Calculated properties

Task: estimate the r2SCAN+U result for monoclinic Fr$_2$NaCoF$_6$ (No. 12).
Answer: Na-site V$_{zz}$ -0.27 ×10²¹ V/m², EFG asymmetry parameter η at the Na site 0.30, Na quadrupolar coupling constant C$_Q$ (absolute value) 0.678 MHz and highest zero-field quadrupole resonance frequency of the Na nuclei 0.344 MHz

Task: estimate the r2SCAN meta-GGA result for tetragonal Na$_2$PtH$_4$ (No. 139).
Answer: single-crystal elastic constant C11 55.2 GPa, single-crystal elastic constant C12 10.1 GPa, single-crystal elastic constant C13 12.8 GPa, single-crystal elastic constant C33 51.1 GPa, single-crystal elastic constant C44 10.7 GPa and single-crystal elastic constant C66 11.4 GPa

Q: What does r2SCAN meta-GGA give for Ba2PtSi3 (Fmmm)?
A: The absorption cross section per particle volume (C$_{abs}$/V) for a small sphere immersed in water, 400 to 700 nm is 15 μm²/μm³ and the absorption cross section per particle volume (C$_{abs}$/V) for a small sphere immersed in water, 700 to 1350 nm is 8.5 μm²/μm³.

Task: estimate the r2SCAN meta-GGA result for ZrV4B2 (Cmmm).
Answer: average imaginary part of the interband relative permittivity (800–2500 nm) 51